First-principles data

We ran RPBE on a (31-2)-oriented surface of Mo7 Nb3 (C2/m, #12) (remark: on (31−2), nearest to Nb) and found that its activation barrier E_a for dissociating gaseous N2 on the surface, calculated with the RPBE functional is 0.01 eV.
We ran RPBE on a (001)-oriented surface of Ga3 Rh1 Y3 (Cmcm, #63) (remark: on the second side of (001), next to Y) and found that its activation barrier E_a for dissociating gaseous N2 on the surface, calculated with the RPBE functional is 0.30 eV.